Computed values

Formula; Space group; Method; Remark; Result
MgPt2Zn; P4/mmm, No. 123; MS2; doubtful; Fermi-surface average of v_F 8.279 10⁵ m/s
In3WTe2; I4/mmm, No. 139; MACE-MPA-0 (machine-learned potential); -; lowest optical phonon frequency at Γ (imaginary shown as negative) 28.96 1/cm
ZnHfN2; I-42d, No. 122; rSCAN; -; computed smallest valence-to-conduction band gap at the same k-point 3.088 eV
K5NaO2Po; P4/mmm, No. 123; DFT-PBEsol; -; conduction-band effective mass 0.32 m₀